α-quartz SiO2(0001) with 9.7 F per nm², etch step (*O)2SiF2 + HF(g) + NH3(g) → (*O)SiF3 + *OH + NH3(g) (HF breaking the Si-O back bond, with NH3 as the proton's relay), 1.44 nm² cell | r2SCAN+rVV10 | ZPE(separated products) − ZPE(separated reactants): 0.09 eV